Compound, Space group, System, Method, Result
HfZr3O8, P-4m2, +1.6% uniaxial strain along [110], PET-OMat-S (machine-learned potential), total energy per atom referenced to zero strain 3.551 meV atom⁻¹; uniaxial normal stress (compression negative) 6.203 GPa
rutile SnO2, P42/mnm, +3% (001) biaxial strain, PBEsol, total energy per atom referenced to zero strain 17.87 meV atom⁻¹; mean in-plane stress σ∥ (positive = tensile) 7.683 GPa
Sc2InGaS6, Cm, +2% biaxial strain in the (001) plane, PET-OMat-S (machine-learned potential), total energy per atom referenced to zero strain 3.926 meV atom⁻¹; mean in-plane stress σ∥ (positive = tensile) 1.379 GPa
GePbCSn, P3m1, +1.5% (0001) biaxial strain, RPBE, total energy per atom referenced to zero strain 3.658 meV atom⁻¹; mean in-plane stress σ∥ (positive = tensile) 1.511 GPa
Nb2WMo2, R-3m, -3% (0001) biaxial strain, PET-OMAD-S (machine-learned potential), total energy per atom referenced to zero strain 24.45 meV atom⁻¹; mean in-plane stress σ∥ (positive = tensile) -8.271 GPa
Ti3Cu2Al2, I4mm, -4.5% (001) biaxial strain, MACE-MPA-0 (machine-learned potential), total energy per atom referenced to zero strain 25.98 meV atom⁻¹; mean in-plane stress σ∥ (positive = tensile) -6.014 GPa
cubic CuRh2O4, -, uniaxially strained by -1.5% along [110], PET-OMat-S (machine-learned potential), total energy per atom referenced to zero strain 0.846 meV atom⁻¹; uniaxial normal stress (compression negative) -1.669 GPa
WMoS2Se2, P3m1, -2.4% (0001) biaxial strain, PBE+D3(BJ), total energy per atom referenced to zero strain 18.07 meV atom⁻¹; mean in-plane stress σ∥ (positive = tensile) -6.777 GPa
InGa3Se2S2, P3m1, -2.25% (0001) biaxial strain, optB88-vdW, total energy per atom referenced to zero strain 8.546 meV atom⁻¹; mean in-plane stress σ∥ (positive = tensile) -2.473 GPa
Ru3RhCo2Al6, Cmmm, "(001)-plane biaxial strain: +1.6%, cell clamped out of plane", PET-OMat-S (machine-learned potential), total energy per atom referenced to zero strain 8.685 meV atom⁻¹; mean in-plane stress σ∥ (positive = tensile) 6.477 GPa
Cd2Zn6S6TeSe, Pm, +3% biaxial strain in the (100) plane, PET-OMAD-S (machine-learned potential), total energy per atom referenced to zero strain 14.05 meV atom⁻¹; mean in-plane stress σ∥ (positive = tensile) 3.293 GPa
cinnabar-phase CdTe, -, -1.5% (0001) biaxial strain, PBE+D3(BJ), total energy per atom referenced to zero strain 1.974 meV atom⁻¹; mean in-plane stress σ∥ (positive = tensile) -0.701 GPa
Al3NO3, R-3m, -1% uniaxial strain along [0001], PBEsol, total energy per atom referenced to zero strain 1.362 meV atom⁻¹; uniaxial normal stress (compression negative) -4.516 GPa
CSi9, Cm, uniaxially strained by -3.6% along [001], r2SCAN, total energy per atom referenced to zero strain 16.83 meV atom⁻¹; uniaxial normal stress (compression negative) -8.382 GPa
Ge3Si, P3m1, "uniaxial strain ∥ [0001]: -1.5%, transverse dimensions constant", PBE, total energy per atom referenced to zero strain 2.722 meV atom⁻¹; uniaxial normal stress (compression negative) -2.504 GPa
NbMoCo6, P-6m2, -0.75% uniaxial strain along [0001], PET-OMat-S (machine-learned potential), total energy per atom referenced to zero strain 0.742 meV atom⁻¹; uniaxial normal stress (compression negative) -2.746 GPa